FeTi2O4 (Fd-3m)
functional: PBEsol
energy of formation: -2.4 eV per atom

GeSSe (P21/m)
functional: r²SCAN+D3(BJ)
remark: doubtful: it includes the strain energy of another functional's geometry
energy of formation: -0.2 eV per atom

Pd5Pt3Ge4Si4 (Pm)
functional: PBE
remark: doubtful: it includes the strain energy of another functional's geometry
energy of formation: -0.5 eV per atom

TaWMo2 (P2/m)
functional: PBE
energy of formation: -0.1 eV per atom

Cs2PbCdBr6 (P4/mmm)
functional: PBEsol
energy of formation: -1.4 eV per atom

BiInSe3 (R3m)
functional: revPBE+D3(BJ)
remark: doubtful: it includes the strain energy of another functional's geometry
energy of formation: -0.5 eV per atom

ZnCdIn4Se8 (C2)
functional: PBEsol
energy of formation: -0.5 eV per atom

Cs2SnI6 (cesium tin(IV) iodide) (Fm-3m)
functional: PBEsol
energy of formation: -1.1 eV per atom

LaRhSb (P-62m)
functional: MACE-MPA-0 (machine-learned potential)
energy of formation: -1.0 eV per atom

Au3Cu5Sn8 (P2/m)
functional: PET-MAD-S 1.6 (machine-learned potential)
energy of formation: 0.0 eV per atom

D03 Mn3Ga
functional: PBEsol
remark: not the ground state
energy of formation: 0.0 eV per atom

Cu2CdSnO4 (C2/m)
functional: MACE-MPA-0 (machine-learned potential)
energy of formation: -1.2 eV per atom

MgZn3F8 (Immm)
functional: r2SCAN
energy of formation: -2.9 eV per atom

tetragonal BiOCl (P4/nmm)
functional: PBE+D3(BJ)
energy of formation: -1.4 eV per atom
lab value: formation enthalpy -87.7 kcal/mol, or -1.27 eV/atom (298 K)

Al3In5Ga2As4Sb6 (Pm)
functional: PET-MAD-S 1.6 (machine-learned potential)
energy of formation: -0.3 eV per atom

LiTaO3 (lithium tantalate) (P4/mbm)
functional: MACE-MPA-0 (machine-learned potential)
energy of formation: -2.8 eV per atom
lab value: LiTaO3 (hexagonal, R3c): formation enthalpy -1419.2 kJ/mol, or -2.9418 eV/atom (298 K)

ordered Hf0.75Zr0.25S2 (P2/m)
functional: LAK
remark: doubtful: it includes the strain energy of another functional's geometry
energy of formation: -1.8 eV per atom

Hf2TiSi3C6 (P31m)
functional: PW91
remark: doubtful: it includes the strain energy of another functional's geometry
energy of formation: -0.1 eV per atom

ScGe2SbSe5 (P3m1), isolated sheet, 1 layer
functional: LDA
remark: doubtful: it includes the strain energy of another functional's geometry
energy of formation: -0.6 eV per atom

CoNiAsP (Pmm2)
functional: LAK
remark: doubtful: it includes the strain energy of another functional's geometry
energy of formation: -0.1 eV per atom

ZnIn2Te3Se (Cm)
functional: PBE
remark: doubtful: it includes the strain energy of another functional's geometry
energy of formation: -0.4 eV per atom

ordered Cd0.25Hg0.75Br2 (Pmm2)
functional: LDA
energy of formation: -0.8 eV per atom

SrCaPd2In (Cc)
functional: SevenNet-0 (machine-learned potential)
energy of formation: -0.7 eV per atom

PbSnSe2 (R-3m)
functional: PBE
remark: doubtful: it includes the strain energy of another functional's geometry
energy of formation: -0.5 eV per atom